DFT results

According to rev-vdW-DF2, trigonal WMo₃S₃Se₅ (space group P3m1, trigonal) (+2.4% (0001) biaxial strain) (remark: doubtful: the gap is so narrow that the bands may be inverted) has a m_h* (harmonic average over directions) of 0.763 m_0.

At the PBEsol level, VTaNbC3 (space group P3m1) shows a density of states N(E) averaged over approximately E_F ± 0.4 eV of 0.430 states/eV per atom.